crystal	system	method	remark	ω_soft (E ∥ a) [1/cm]	b-axis soft-mode frequency [1/cm]	frequency of the soft mode polarized along c [1/cm]	soft-mode share of the a-axis lattice permittivity	Δε_soft/ε_ion along b	soft-mode fraction of the ionic dielectric tensor component ε_ion,cc
rutile TiO₂ with 1 Ti replaced by Mg and 1 oxygen vacancy in a supercell of 8 formula units	(110) film with in-plane lattice fixed to SnO₂, most favorable arrangement found, P1 symmetry, a ≤ b in the ideal rutile frame	LDA	the same calculation in r2SCAN+rVV10 missed its lab check; for one orientation of the dopants; the cell is polar, so this may be a frozen ferroelectric's response; r2SCAN+rVV10 missed a lab check of how strain shifts anatase's soft mode; undoped rutile TiO2 comes out much too soft	149	271	65	0.11	0.11	0.31